When C36H34CoN2O6 (#2) is calculated with r2SCAN+rVV10 shifted to the HSE06 gap, the direct optical absorption onset E_onset at 1 μm⁻¹ is 2.89 eV, the theoretical E_onset − E_g is 0.24 eV, the direct optical absorption onset E_onset at 10 μm⁻¹ is 3.59 eV, the direct absorption coefficient at 589 nm is 0.00 per μm and the ideal solar cell efficiency for a 0.5 μm thick absorber with direct absorption only is 3.4 %.

When BaLaBS4 (#11) is calculated with r2SCAN shifted to the HSE06 gap, the direct optical absorption onset E_onset at 1 μm⁻¹ is 3.49 eV, the theoretical E_onset − E_g is 0.38 eV, the direct optical absorption onset E_onset at 10 μm⁻¹ is 4.00 eV, the direct absorption coefficient at 589 nm is 0.00 per μm and the ideal solar cell efficiency for a 0.5 μm thick absorber with direct absorption only is 1.4 %.

When Li4AlRuO6 (C2) is calculated with r2SCAN shifted to the HSE06 gap, the direct optical absorption onset E_onset at 1 μm⁻¹ is 2.93 eV, the theoretical E_onset − E_g is 0.10 eV, the direct optical absorption onset E_onset at 10 μm⁻¹ is 3.12 eV, the direct absorption coefficient at 589 nm is 0.00 per μm and the ideal solar cell efficiency for a 0.5 μm thick absorber with direct absorption only is 5.2 %.

When CsK2TlBr6 (#146) is calculated with r2SCAN+rVV10 shifted to the HSE06 gap, the direct optical absorption onset E_onset at 1 μm⁻¹ is 3.02 eV, the theoretical E_onset − E_g is 0.10 eV, the direct optical absorption onset E_onset at 10 μm⁻¹ is 3.11 eV, the direct absorption coefficient at 589 nm is 0.00 per μm and the ideal solar cell efficiency for a 0.5 μm thick absorber with direct absorption only is 4.1 %.

When Li3MnO2F2 (Cmmm) is calculated with r2SCAN+U shifted to the HSE06 gap, the direct optical absorption onset E_onset at 1 μm⁻¹ is 4.81 eV, the theoretical E_onset − E_g is 0.05 eV, the direct optical absorption onset E_onset at 10 μm⁻¹ is 5.51 eV, the direct absorption coefficient at 589 nm is 0.00 per μm and the ideal solar cell efficiency for a 0.5 μm thick absorber with direct absorption only is 0.0 %.

We ran r2SCAN+rVV10 shifted to the HSE06 gap on C21H21ClSn (#146) and found that its direct optical absorption onset E_onset at 1 μm⁻¹ is 4.50 eV, its theoretical E_onset − E_g is 0.03 eV, its direct optical absorption onset E_onset at 10 μm⁻¹ is 4.53 eV, its direct absorption coefficient at 589 nm is 0.00 per μm and its ideal solar cell efficiency for a 0.5 μm thick absorber with direct absorption only is 0.0 %.

When KLiSe (#129) is calculated with r2SCAN shifted to the HSE06 gap, the direct optical absorption onset E_onset at 1 μm⁻¹ is 3.59 eV, the theoretical E_onset − E_g is 0.05 eV, the direct optical absorption onset E_onset at 10 μm⁻¹ is 4.35 eV, the direct absorption coefficient at 589 nm is 0.00 per μm and the ideal solar cell efficiency for a 0.5 μm thick absorber with direct absorption only is 0.9 %.

We ran r2SCAN+U shifted to the HSE06 gap on BaMgCo2F8 (#2) and found that its direct optical absorption onset E_onset at 1 μm⁻¹ is 4.97 eV, its theoretical E_onset − E_g is 0.11 eV, its direct optical absorption onset E_onset at 10 μm⁻¹ is 7.71 eV, its direct absorption coefficient at 589 nm is 0.00 per μm and its ideal solar cell efficiency for a 0.5 μm thick absorber with direct absorption only is 0.0 %.

When Ba2UO3N (#71) is calculated with r2SCAN shifted to the HSE06 gap, the direct optical absorption onset E_onset at 1 μm⁻¹ is 3.69 eV, the theoretical E_onset − E_g is 0.52 eV, the direct optical absorption onset E_onset at 10 μm⁻¹ is 5.09 eV, the direct absorption coefficient at 589 nm is 0.00 per μm and the ideal solar cell efficiency for a 0.5 μm thick absorber with direct absorption only is 0.7 %.

When Bi2SiO5 (C2/c) is calculated with r2SCAN shifted to the HSE06 gap with spin–orbit coupling, the direct optical absorption onset E_onset at 1 μm⁻¹ is 3.79 eV, the theoretical E_onset − E_g is 0.04 eV, the direct optical absorption onset E_onset at 10 μm⁻¹ is 3.98 eV, the direct absorption coefficient at 589 nm is 0.00 per μm and the ideal solar cell efficiency for a 0.5 μm thick absorber with direct absorption only is 0.3 %.

When Rb2TiCl5F (#107) is calculated with r2SCAN+rVV10 shifted to the HSE06 gap, the direct optical absorption onset E_onset at 1 μm⁻¹ is 3.61 eV, the theoretical E_onset − E_g is 0.19 eV, the direct optical absorption onset E_onset at 10 μm⁻¹ is 3.84 eV, the direct absorption coefficient at 589 nm is 0.00 per μm and the ideal solar cell efficiency for a 0.5 μm thick absorber with direct absorption only is 0.9 %.

We ran r2SCAN+U shifted to the HSE06 gap on KBaUBr6 (P-31c) and found that its direct optical absorption onset E_onset at 1 μm⁻¹ is 3.20 eV, its theoretical E_onset − E_g is 0.00 eV, its direct optical absorption onset E_onset at 10 μm⁻¹ is 3.50 eV, its direct absorption coefficient at 589 nm is 0.00 per μm and its ideal solar cell efficiency for a 0.5 μm thick absorber with direct absorption only is 2.3 %.

We ran r2SCAN shifted to the HSE06 gap on PbCd(SeO3)2 (#148) and found that its direct optical absorption onset E_onset at 1 μm⁻¹ is 4.37 eV, its theoretical E_onset − E_g is 0.05 eV, its direct optical absorption onset E_onset at 10 μm⁻¹ is 4.74 eV, its direct absorption coefficient at 589 nm is 0.00 per μm and its ideal solar cell efficiency for a 0.5 μm thick absorber with direct absorption only is 0.0 %.

When Ra3Co2H12 (#164) is calculated with r2SCAN shifted to the HSE06 gap, the direct optical absorption onset E_onset at 1 μm⁻¹ is 4.31 eV, the theoretical E_onset − E_g is 0.17 eV, the direct optical absorption onset E_onset at 10 μm⁻¹ is 5.60 eV, the direct absorption coefficient at 589 nm is 0.00 per μm and the ideal solar cell efficiency for a 0.5 μm thick absorber with direct absorption only is 0.0 %.

When CaGeCl4 (#5) is calculated with r2SCAN+rVV10 shifted to the HSE06 gap, the direct optical absorption onset E_onset at 1 μm⁻¹ is 4.63 eV, the theoretical E_onset − E_g is 0.43 eV, the direct optical absorption onset E_onset at 10 μm⁻¹ is 5.01 eV, the direct absorption coefficient at 589 nm is 0.00 per μm and the ideal solar cell efficiency for a 0.5 μm thick absorber with direct absorption only is 0.0 %.

We ran r2SCAN+rVV10 shifted to the HSE06 gap on RbLiAg2Cl4 (#23) and found that its direct optical absorption onset E_onset at 1 μm⁻¹ is 4.10 eV, its theoretical E_onset − E_g is 1.19 eV, its direct optical absorption onset E_onset at 10 μm⁻¹ is 4.78 eV, its direct absorption coefficient at 589 nm is 0.00 per μm and its ideal solar cell efficiency for a 0.5 μm thick absorber with direct absorption only is 0.0 %.